Computed values

Within r2SCAN, the (100) Pt3Cu4 surface (space group I4/mmm, tetragonal) (6.8 Å thick film) is found to have a work function Φ of 4.72 eV. The (001) surface of CoNi (space group C2/m) (15.1 Å film) was studied in MEAM (force field), where its γ_surf equals 1.83 J/m2. Within HSE06, ScIn2Ga4AlAs8 (space group Pm, monoclinic) is found to have a computed bandgap of 0.90 eV. the (11-20) CsRbO surface (space group R3m, rhombohedral) (10.3 Å thick film) was studied in HSE06, where its IP equals 2.71 eV. Within r2SCAN, Ti4Cu9Ag3 (space group Pm-3m, cubic) is found to have a theoretical density of 8.244 g/cm³, a mean distance to the closest neighbouring atom of 2.567 Å, an a of 6.027 Å, an average distance from Cu to its 8 nearest neighbors of 2.601 Å and an average distance from Ag to its 8 nearest neighbors of 2.640 Å. Within HSE06, the neutral In_Sc defect (site 2 of 2) in Sc3In3Ga2N8 (space group C2/m, monoclinic) (48 atoms per supercell, pure elements as reference) (remark: doubtful: it includes the strain energy of another functional's geometry) is found to have a defect formation enthalpy ΔH_f of 4.68 eV. Within r2SCAN, Ga substituting for B in Ba2BO3Br (space group P-3m1) (1 in 6) is found to have an a of 5.615 Å, a c of 11.00 Å, an average distance from the dopant site to its 3 nearest neighbors of 1.764 Å and a relative variation of the volume per atom of 2.542 %. TiMo2AlC2 (space group P63/mmc) was studied in r2SCAN+SOC, where its density of states N(E) averaged over approximately E_F ± 0.4 eV equals 0.429 states/eV per atom. the (100) In2Ga2AlN5 surface (space group C2, monoclinic) (7.4 Å thick film) was studied in PBEsol, where its EA equals 3.88 eV. A (100) film of Ca2AgIn (about 10 Å thick ({110} on the underlying cubic axes), with Ba for the outermost Ca) was studied in PBEsol, where its work function Φ equals 2.56 eV. layered LiMoO2 (space group R-3m, rhombohedral) was studied in optB88-vdW, where its density of states N(E) averaged over approximately E_F ± 0.4 eV equals 0.259 states/eV per atom. Within SCAN+rVV10, RbZn2BO3Cl2 (space group R32, rhombohedral) (remark: doubtful: it includes the strain energy of another functional's geometry) is found to have a formation energy from the elements of -2.07 eV per atom.